Simulation summary

GaPtRh2 (space group I4/mcm) by r²SCAN (remark: the crystal is unstable) → reaction energy for loss of gallium as a solid 1.37 eV atom⁻¹
AsGa2Rh5 (space group Pbam) by r²SCAN (remark: the crystal is unstable) → reaction energy for loss of gallium as a solid 1.26 eV atom⁻¹
Ga4Rh3Ru (space group Im-3m) by r²SCAN → reaction energy for loss of gallium as a solid 1.04 eV atom⁻¹